Calculated properties

We ran PBE on the (11-20) Al2NP surface (P3m1) (7.0 Å slab) and found that its surface energy γ is 0.36 J/m².

When the (0001) hcp Cu surface (12.5 Å slab) is calculated with LDA, the surface energy γ is 2.20 J/m². Measurements on Cu (Fm-3m) find a mean surface energy of 1.75 J/m² (in ultra high vacuum or helium).

When the (100) surface of HfO2 (P42/nmc) (3.6 Å film) is calculated with r2SCAN (remark: doubtful: it includes the strain energy of another functional's geometry), the surface energy γ is 1.14 J/m².

When the (111) surface of Pd (Fm-3m) (9.1 Å film) is calculated with PET-OMAD-S (machine-learned potential), the surface energy γ is 1.55 J/m². When Pd (fcc, Fm-3m) is measured, the mean surface energy is 2.1 J/m².